r2SCAN on r2SCAN+rVV10 geometries gives a Cl atom (in Cl2HSi; bonded to Si; one of 2 alike) of the adsorbed product of the step O-H* + SiHCl3 → O-SiHCl2* + HCl on (101) surface of α-cristobalite SiO2 with a single-silanol density of 4.9 nm⁻² (0.61 nm⁻² coverage) (remark: the product may have lower forms) a Bader atomic charge q(Cl) in the electronic ground state of -0.74 e, a net Bader charge of the core-ionized chlorine atom, core-hole charge included of 0.04 e, an adsorbate Bader electron gain in the core-hole state (overstates charge transfer) of 0.10 and a spread of the Cl 2p3/2 initial-state shifts across like atoms (highest minus lowest) of 0.16 eV.